Task: estimate the rev-vdW-DF2 result for Rh(EtCp)(CO)2 adsorbed on Rh(111) precovered with 10.2 O per nm² (1.57 nm² cell).
Answer: shortest bond between an Rh atom of the adsorbate and an Rh atom of the surface 2.65 angstrom, smallest bond length between C of the adsorbate and Rh of the surface 1.96 angstrom, maximum C–C bond distance in the adsorbate 1.53 angstrom, d$_{max}$(Rh-C) within the adsorbate 2.36 angstrom and length of the C–O bond in the adsorbed state 1.17 angstrom

Task: estimate the rev-vdW-DF2 result for RhF$_6$ adsorbed on (110)-oriented, Al/Rh-terminated RhAl after prior adsorption of 3.0 CH$_3$CH(CH$_2$)CH$_3$ per nm² (in-plane cell area 1.01 nm²) (remark: it may split as it lands).
Answer: shortest bond between an Rh atom of the adsorbate and an Rh atom of the surface 3.00 angstrom, smallest bond length between F of the adsorbate and Al of the surface 1.75 angstrom and d$_{max}$(Rh-F) within the adsorbate 2.27 angstrom